{"formula": "(101) face of alpha-cristobalite SiO2 carrying 4.9 hydroxyls per square nanometre as single silanols", "case": "C atom (in a molecule with no bond to the surface; bonded to H and 2 C; one of 5 alike) of intact adsorbed SiPh(OMe)3, 0.61 nm⁻² coverage", "xc": "PBEsol ΔSCF on r²SCAN+rVV10 geometries", "remark": "its lab check passed, but had no case like this", "core-level C 1s binding energy (from the vacuum level of the adsorbate-free surface, calibrated to one measured line) [eV]": 291.00}